TlAuI2 in I4/mcm / DFT-HSE06 / theoretical energy band gap 1.88 eV
RbPb2F5 in I4/mcm / DFT-HSE06 / theoretical minimum direct energy gap 5.25 eV